Computed values

r2SCAN+rVV10 predicts that the (10-13) ordered W$_{0.5}$Mo$_{0.5}$Se$_2$ surface (space group P-6m2, hexagonal) (remark: may be polar) has a surface energy of 1.20 J/m2.
r2SCAN+U gives SrLaMnNbO6 (space group Pc) a density of 5.90 g/cm³ and an energy above competing phases of -18 meV/atom.
r2SCAN gives the lithium mercury indium telluride LiHg$_2$InTe$_4$ (space group I-4, tetragonal) a volume of 34.2 Å³/atom.
r2SCAN+U, quasi-harmonic to first order predicts that the lead molybdenum oxide Pb$_2$MoO$_4$ (space group P-42$_1$c, tetragonal) has a mean linear thermal expansion at 300 K by r2SCAN+U of 6.7 10⁻⁶/K, a mean linear thermal expansion from 300 to 1000 K by r2SCAN+U of 7.7 10⁻⁶/K, a mean Grüneisen parameter at 300 K by r2SCAN+U of 0.42 and a thermal pressure coefficient at 300 K by r2SCAN+U of 0.84 MPa/K.
r2SCAN+rVV10, harmonic gives the rubidium silver iodide Rb$_2$AgI (space group P4/mmm, tetragonal) (element: Ag) a lowest optical phonon at Γ (negative if imaginary) by r2SCAN of 20 cm⁻¹, a highest phonon at Γ without the LO shift by r2SCAN of 90 cm⁻¹, a lowest phonon among the waves that double the cell (negative if imaginary) by r2SCAN of 15 cm⁻¹, a most imaginary phonon (negative, or 0 if there is none) by r2SCAN of 0 cm⁻¹, a top of the phonon spectrum by r2SCAN of 101 cm⁻¹ and a mean phonon frequency by r2SCAN of 56 cm⁻¹.
PBEsol gives the (105) surface of TaSi2 (space group I4/mmm) a work function of 4.36 eV. In experiments on TaSi2 (P6222), the work function is 4.71 eV (298 K).
r2SCAN predicts that SiO$_2$ (space group Pna2$_1$, orthorhombic) has a density of 2.26 g/cm³ and an energy above competing phases of 6 meV/atom. When SiO2 (low-tridymite) is measured, the density is 2.26 g/cm³ (298 K).
r2SCAN gives a (211)-oriented surface of nickel boride Ni$_2$B (space group I4/mcm, tetragonal) (no spin) a surface energy of 2.41 J/m2.
Boltzmann equation in PET-MAD, on a structure that the potential relaxed and DFT didn't predicts that the magnesium tin nitride MgSnN$_2$ (space group P-4m2, tetragonal) (temperature: 300) has a mean lattice thermal conductivity at 300 K by the Boltzmann equation in a learned potential of 79.76 W/(m K), a lattice thermal conductivity in its best direction at 300 K by the Boltzmann equation in a learned potential of 91.88 W/(m K), a lattice thermal conductivity in its worst direction at 300 K by the Boltzmann equation in a learned potential of 55.53 W/(m K), a ratio of the best direction's lattice thermal conductivity to the worst's at 300 K by the Boltzmann equation in a learned potential of 1.65, a mean lattice thermal conductivity with one isotope of each element at 300 K by the Boltzmann equation in a learned potential of 98.85 W/(m K) and a mean width of the phonons, as a share of their frequency, at 300 K by the Boltzmann equation in a learned potential of 0.31 %.
r2SCAN+rVV10 gives BaLaThCu3Sb4 (space group Cc) a bulk modulus of 72 GPa.
r2SCAN predicts that PaCoC2 (space group P4/nmm) has a mean linear thermal expansion at 300 K in the full quasi-harmonic approximation by r2SCAN of 7.6 10⁻⁶/K and a share of the positive part of the expansion at 300 K that modes with a negative Grüneisen parameter cancel, by r2SCAN of 0.00 %.
r2SCAN+rVV10 gives the (0001) TeS$_2$ surface (space group P-3m1, trigonal) a surface energy of 0.16 J/m2.